DFT results

interstitial H near the interface of amorphous Al2O3 on SnO(001) (d = 0.0 Å from interface 1 into SnO, 1 O bond(s) for q = +1, 1 Sn bond(s) for q = -1) was studied in HISS (remark: one site in one model; one charge is only metastable; includes a wider rearrangement of the stack; the same calculation in HSE06 missed its lab check), where its transition level above valence band of SnO (+1/-1) equals 0.42 eV.